First-principles data

SeBr3 in Cm, on the lattice of TeBr3 | HSE06+D3 (remark: doubtful) | orientationally averaged effective hole mass (harmonic average): 3.514 m_0
triclinic MgP4O8 in P-1, No. 2 | DFT-PBEsol (remark: doubtful) | orientationally averaged effective hole mass (harmonic average): 1.778 m_0
monoclinic C10H24P2O4 in C2/m, No. 12, uniaxial strain ε = +2% along [001] | rVV10 (remark: doubtful) | orientationally averaged effective hole mass (harmonic average): 3.208 m_0
monoclinic C2H6N4Se2 in P21/c, No. 14, +1.5% equibiaxial strain in (001), other strain components zero | DFT (LDA) | orientationally averaged effective hole mass (harmonic average): 1.418 m_0
tetragonal Ca3GeO5 in I4/mcm, No. 140 | DFT-r2SCAN (remark: doubtful) | orientationally averaged effective hole mass (harmonic average): 1.519 m_0
monoclinic Pb2SnZnS4 in Pm, No. 6, under 4 GPa | DFT-r2SCAN | orientationally averaged effective hole mass (harmonic average): 0.452 m_0
rhombohedral InSbF6 in R-3, No. 148 | AM05 (remark: doubtful) | orientationally averaged effective hole mass (harmonic average): 3.224 m_0
MgAlInGeO6 in R3 | DFT-r2SCAN (remark: doubtful) | orientationally averaged effective hole mass (harmonic average): 1.903 m_0
hexagonal AgAlO2 in P63/mmc, No. 194, +4.5% [0001]/[11-20] shear strain | AM05 (remark: doubtful) | orientationally averaged effective hole mass (harmonic average): 6.346 m_0
orthorhombic C8H4Cr2O8P2 in Cmce, No. 64 | LDA+U (remark: doubtful) | orientationally averaged effective hole mass (harmonic average): 4.787 m_0
monoclinic NaBa2Fe2N3 in C2/c, No. 15 | DFT-r2SCAN (remark: doubtful) | orientationally averaged effective hole mass (harmonic average): 0.976 m_0
rhombohedral Pb2CaB6O12 in R-3, No. 148 | DFT-r2SCAN | orientationally averaged effective hole mass (harmonic average): 1.581 m_0 | median optical transition energy: 9.343 eV